DFT results

With r2SCAN molecular dynamics, we obtain for the recoil ejection of H from the surface of H-terminated Ge(111) (one H per surface Ge atom) (kick along the outward normal to the H atom, which has 1 H-Ge bond to the surface and is outermost, 1.25 nm² cell at 0 K, one trajectory after a recoil of 3.255 eV) a kinetic energy of the hydrogen atom's motion normal to the surface at 2.29 fs into the trajectory of 2.21 eV, a kinetic energy of the hydrogen atom's motion normal to the surface at 5.38 fs into the trajectory of 0.95 eV, a kinetic energy of the hydrogen atom's motion normal to the surface at 10.11 fs into the trajectory of 0.43 eV and a kinetic energy of the hydrogen atom's motion normal to the surface at 15.75 fs into the trajectory of 0.23 eV.
Calculations on the recoil ejection of H from the surface of initially bare Si(100), with buckled dimers (p(2×2)), then modified (added H: 1.7 per nm²) (kick along the outward normal to the H atom, which has 1 H-Si bond to the surface and is outermost, 1.18 nm² cell at 0 K, one trajectory after a recoil of 3.689 eV) with r2SCAN molecular dynamics yield a kinetic energy of the hydrogen atom's motion normal to the surface at 2.14 fs into the trajectory of 2.59 eV, a kinetic energy of the hydrogen atom's motion normal to the surface at 4.95 fs into the trajectory of 1.19 eV, a kinetic energy of the hydrogen atom's motion normal to the surface at 9.16 fs into the trajectory of 0.52 eV and a kinetic energy of the hydrogen atom's motion normal to the surface at 15.16 fs into the trajectory of 0.25 eV.